DFT results

Formula & Symmetry & System & Functional & Remark & Result \\
\hline
Ba$_{2}$ZnAsBi & Ima2, No. 46 & - & PBE & doubtful & harmonic average of the effective mass of holes over crystal directions 0.301 m₀ \\
LaIn$_{2}$N$_{3}$ & P-3m1, No. 164 & - & PBE & doubtful: the gap is so narrow that the bands may be inverted & harmonic average of the effective mass of holes over crystal directions 0.657 m₀ \\
Sr2ScNbO6 & I4/m & +3% uniaxial strain along [100] & rVV10 & doubtful & harmonic average of the effective mass of holes over crystal directions 2.024 m₀ \\
Ba2ScNbO6 & Pmm2 & - & PBEsol & doubtful & harmonic average of the effective mass of holes over crystal directions 1.583 m₀ \\
MnZnO$_{3}$ & R32, No. 155 & +3% biaxial strain parallel to (0001) & PBEsol & doubtful & harmonic average of the effective mass of holes over crystal directions 5.084 m₀; total energy per atom referenced to zero strain 18.11 meV/atom \\
Ga$_{2}$Al$_{2}$NP$_{3}$ & Cm, No. 8 & - & PBEsol+D3 & - & harmonic average of the effective mass of holes over crystal directions 0.308 m₀ \\
Ge$_{2}$Sc$_{2}$Te$_{5}$ & P-3m1, No. 164 & - & r2SCAN & - & harmonic average of the effective mass of holes over crystal directions 0.400 m₀ \\
AlTaO$_{4}$ & Cmc2$_{1}$, No. 36 & (001) in-plane biaxial strain of +1.5%, no out-of-plane cell relaxation & PBEsol & doubtful & harmonic average of the effective mass of holes over crystal directions 1.210 m₀ \\
PbB$_{2}$SiO$_{6}$ & R-3, No. 148 & - & PBE & - & harmonic average of the effective mass of holes over crystal directions 1.574 m₀ \\
BaSnTi$_{2}$O$_{6}$ & Amm2, No. 38 & - & PBE & doubtful & harmonic average of the effective mass of holes over crystal directions 1.300 m₀ \\
SnWO5 & Pm & -0.75% biaxial strain in the (001) plane & PBEsol & doubtful & harmonic average of the effective mass of holes over crystal directions 2.101 m₀ \\
Pb2Cd2SnSe5 & R3m & - & TPSS & - & harmonic average of the effective mass of holes over crystal directions 0.265 m₀ \\
Si3As4 & P-43m & on the lattice of Ge3As4 & PBE & - & harmonic average of the effective mass of holes over crystal directions 0.362 m₀; G$_{Hill}$ 31.20 GPa; E$_{Hill}$ 74.10 GPa; elastic stiffness c11 73.21 GPa; elastic stiffness c12 22.66 GPa \\
MgSc$_{2}$S$_{4}$ & Fd-3m, No. 227 & - & rVV10 & - & harmonic average of the effective mass of holes over crystal directions 0.557 m₀ \\
ZnSnO3 & R32 & - & PBEsol & - & harmonic average of the effective mass of holes over crystal directions 1.602 m₀ \\
WMoSe$_{4}$ & Pmmn, No. 59 & - & PBE & - & harmonic average of the effective mass of holes over crystal directions 0.852 m₀ \\